According to HSE06 on r²SCAN+rVV10 geometries, the polar o-phase of HfO₂ (Pca2_1) with Si substituting 6.25% of the cations and 3.12% of the O sites left vacant without charge compensation (fully relaxed, one Hf₃₀Si₂O₆₂ SQS, lowest unconstrained polarization switching pathway found for 32 f.u.) (remark: the saddle is unconfirmed) has a calculated band gap (at the transition state) of 2.2 eV. According to HSE06//r²SCAN+rVV10, initially bare InP(110), after adsorbing 8.2 HF per nm² (1.47 nm² cell) (remark: a rebuilt layer, which a real surface needn't reach; r2SCAN+rVV10 missed its lab check on level shifts) has a shift of the vacuum level from the unmodified surface (against the potential deep in the slab) of 0.35 eV.